Q: What does scalar-relativistic r²SCAN give for the isolated neutral Ca–As diatomic system (lowest electronic state found, positive if the As end is positive)?
A: The μ at 1.1 Å separation is -4.30 D, the μ at 1.2 Å separation is -0.69 D, the μ at 1.3 Å separation is -0.89 D, the μ at 1.4 Å separation is -0.74 D, the μ at 1.5 Å separation is -0.33 D and the μ at 1.6 Å separation is -1.85 D.

Task: estimate the RPBE on rescaled r²SCAN geometries result for (111) cleavage of NbC (space group #225) (with a stepped cut in a cell of 6.34 × 6.34 Å at 60°) (remark: not checked against measurements).
Answer: relaxed W_sep (two-surface total, lowest-energy r2SCAN geometry found) 5.10 J m⁻²

Task: estimate the rev-vdW-DF2 result for CH3NCNCH3 adsorbed on Si-terminated CoSi2(111) precovered with 16.1 Si per nm² (1.12 nm² cell).
Answer: sum of net atomic Bader charges over the adsorbate -1.22 e, Δφ on adsorption -0.40 eV and top harmonic vibrational frequency of the adsorbed species 3011 cm^-1

Task: estimate the PBEsol on HSE06 geometries result for a gallium-for-tin substitution (GaSn) in tetragonal rutile SnO₂ (charge +1, spin 1, about C2v symmetry, nucleus: Sn with 6 O at 2.05 to 2.09 Å, 4.86 Å from the atom with the most spin, mean of 4 alike) (remark: not a gapped ground state in this method).
Answer: spin density integrated over the atom's Voronoi cell -0.001 electrons

Q: What does optB88-vdW//r²SCAN+rVV10 give for the reaction O-[C3H9Si]* + Ta(NMe2)5 → O-Ta(NMe2)4* + [C3H9Si]NMe2 (Ta(NMe2)5 = pentakis(dimethylamido)tantalum) at a full inhibitor layer of (dimethylamino)trimethylsilane (bound by SiMe3(NMe2) + H* → SiC3H9* + C2H7N; 2.8 per nm²), less one molecule per cell, on amorphous SiO2 with 4.1 OH per nm² (1.45 nm² cell) (remark: not checked against measurements; one patch of a glass that a learned potential made; the slab has a lower form)?
A: The reaction energy from the separated reactants to the adsorbed products is -0.80 eV and the reaction energy from the separated reactants to the separated products is -0.05 eV.

Q: What does r²SCAN-D4//ωB97X-D3(BJ) give for the gas-phase ion-pair formation e⁻ + Cu(acac)(NCMe) → Cu(NCMe)⁺ + acac⁻ + e⁻ (NCMe: acetonitrile, acac: acetylacetonato) (remark: not checked against measurements)?
A: The 0 K thermochemical threshold energy is 7.43 eV.

Task: estimate the PBEsol (partly with r²SCAN force constants) + T-matrix and Boltzmann transport result for a germanium-for-magnesium substitution (GeMg) in MgO (space group #225) (charge +2, no free-carrier scattering, 1e20 defects/cm³) (remark: the same calculation in r2SCAN missed its lab check on dopants that give free carriers; the defect's scattering is probably a little low).
Answer: κL (300 K, defect IFC perturbation only) 46.6 W/mK

Task: estimate the PBEsol + transition-state theory with r²SCAN vibrations result for Ni₃Si (space group #221) (stoichiometric crystal) (remark: the same calculation in r2SCAN missed its lab check on diffusion in compounds).
Answer: Arrhenius activation energy of the mass-transport diffusion coefficient of complete formula units (not a tracer coefficient) at 300 °C 3.67 eV, common logarithm of the net-transport formula-unit diffusivity (not a tracer diffusivity) in cm²/s at 100 °C -48.9, common logarithm of the net-transport formula-unit diffusivity (not a tracer diffusivity) in cm²/s at 300 °C -31.6 and common logarithm of the net-transport formula-unit diffusivity (not a tracer diffusivity) in cm²/s at 400 °C -26.8